When In2Al3N5 [R3m] (at 20 GPa) is calculated with DFT-PBEsol (remark: without LO-TO splitting), the maximum zone-center phonon frequency (no LO-TO splitting) is 921 cm⁻¹.

When TiBaAs₂O₈ [P3̄m1] is calculated with DFT-PBEsol, the lowest zone-center optical phonon frequency (negative if imaginary) is -92.78 cm⁻¹, the average high-frequency dielectric constant is 3.928, the static refractive index n(0) averaged over directions is 1.982 and the Δn (n_e − n_o) is -0.084.

We ran rev-vdW-DF2 on LuHAt2 [P63/mmc] and found that its computed E_gap is 2.44 eV.

When Mg4Sc4ZnAg [Cmmm] is calculated with DFT-r2SCAN, the E_f is -0.15 eV/atom.

When Ti₂Zr₂GeSi [P4mm] is calculated with rVV10, the density of electronic states g(E) within roughly 0.2 eV on either side of the Fermi level is 0.902 states/eV per atom.

When Ti₃ZrS₈ [R3̄m] (at 6 GPa) is calculated with DFT-PBEsol (remark: without LO-TO splitting), the maximum zone-center phonon frequency (no LO-TO splitting) is 398 cm⁻¹.

When Sn2S3Se [P-3m1] is calculated with DFT (LDA) (remark: doubtful: it includes the strain energy of another functional's geometry), the E_f is -0.46 eV/atom.

When MgBaTe₂ [R3m] is calculated with DFT-PBEsol, the E_f is -1.23 eV/atom.

When Ag2ZnSnS3Te [Cm] is calculated with DFT-HSE06, the computed E_g (direct) is 0.938 eV.

When WC-type zirconium monosulfide [P6̄m2] is calculated with DFT (LDA) (remark: without LO-TO splitting), the maximum zone-center phonon frequency (no LO-TO splitting) is 341 cm⁻¹.

When NbOIBr₂ [C2] is calculated with DFT-r2SCAN, the computed E_gap is 1.44 eV.

We ran DFT-HSE06 on ZnNbZr [I4mm] and found that its E_f is -0.03 eV/atom.